Computed values

When EuPb3 [#123] is calculated with optB88-vdW+U, the largest on-site spin moment is 6.746 μ_B.
When CoSi2 (cobalt disilicide) [#191] is calculated with r2SCAN meta-GGA (remark: doubtful), the largest on-site spin moment is 1.597 μ_B.
We ran rev-vdW-DF2 on NiN6H12O4 [#12] (uniaxial strain ∥ [010]: +2.4%) and found that its largest on-site spin moment is 1.449 μ_B, its E_strain is 0.150 meV atom⁻¹ and its applied uniaxial stress (σ > 0 for tension) is 0.687 GPa.
We ran r2SCAN meta-GGA on CsBe3MnF9 [#188] and found that its largest on-site spin moment is 4.650 μ_B.
When GdMnGe2O7 [Cmme] is calculated with PBE+U, the largest on-site spin moment is 6.840 μ_B.
We ran HSE06 hybrid DFT on HfCrN2 [#187] (same cell size and shape as HfTiN2) and found that its largest on-site spin moment is 2.522 μ_B.
We ran r2SCAN meta-GGA on Li2NiFeF7 [#74] and found that its largest on-site spin moment is 4.270 μ_B.
When CdMnS2 [#8] is calculated with mBJ, the largest on-site spin moment is 4.455 μ_B.